Task: estimate the SevenNet-0 (machine-learned potential) result for Ga2AlAs3 [Cm, monoclinic] (Cm order with 44% unlike pairs).
Answer: cell volume per atom 24 Å3/atom

In experiments on BaFeF4 (Cmc21), the ordered moment is 4.2 μB (for Fe).
Task: estimate the PBE+rVV10L+U result for BaFeF4 [Cmc21, orthorhombic] (spins alternating (001) planes).
Answer: largest local magnetic moment (spin contribution) 3.801 μB

Q: What does PBE+U give for V5Fe4Zn3O16 [P-4m2, tetragonal]?
A: The cell volume per atom is 11 Å3/atom.

Q: What does DFT-PBE give for ordered In0.75Al0.25 [P4/mmm, tetragonal]?
A: The density of states within about 0.2 eV of the Fermi energy is 0.481 states/eV per atom and the mean carrier speed at the Fermi energy is 9.820 10⁵ m/s.

Task: estimate the HSE06@PBE result for ordered Ga0.5Al0.5Sb [Pm, monoclinic] (+1.6% uniaxial strain along [010]).
Answer: calculated electronic band gap 0.9 eV

Q: What does DFT-PBE give for ordered LiTa0.5Nb0.5O3 [R3, rhombohedral] (+0.75% biaxial strain in the (0001) plane)?
A: The length of lattice vector a is 5.226 Å, the lattice parameter c is 13.90 Å, the ρ is 5.816 g/cm3, the mean NN distance is 1.947 Å, the shortest center-to-vertex distance in the Nb coordination polyhedron is 1.904 Å and the first-shell Nb bond distance (max.) is 2.125 Å.

Experimentally, AlN (P63mc) has a band gap of 6.28 eV (wurtzite, 300 K).
Q: What does vdW-DF-C09 give for wurtzite aluminium nitride [P63mc, hexagonal]?
A: The calculated electronic band gap is 4.2 eV.

Task: estimate the PET-MAD-S 1.6 (machine-learned potential) result for TaWAl6 [C2/m] (remark: without LO-TO splitting).
Answer: highest-frequency Γ mode without LO–TO splitting 382 cm-1

Q: What does DFT-PBEsol give for Pb2TiAsO6 [Fm-3m, cubic] (at 4 GPa)?
A: The density of states within about 0.2 eV of the Fermi energy is 0.166 states/eV per atom.

Q: What does DFT-PBEsol give for Ni3Cu [I4/mmm, tetragonal]?
A: The density of states within about 0.2 eV of the Fermi energy is 1.251 states/eV per atom, the mean carrier speed at the Fermi energy is 2.106 10⁵ m/s, the spin polarization near the Fermi level is -66.90 % and the largest local magnetic moment (spin contribution) is 0.518 μB.

Q: What does DFT-PBEsol give for LiCaCuAl [F-43m, cubic] (on the lattice of LiCaAgAl)?
A: The mean NN distance is 2.923 Å and the average distance from the Cu site to its 8 nearest neighbors is 2.923 Å.

Task: estimate the DFT-r2SCAN result for iron monoxide [P42/mmc, tetragonal] (remark: not the ground state).
Answer: magnetization M 1.1 μB/atom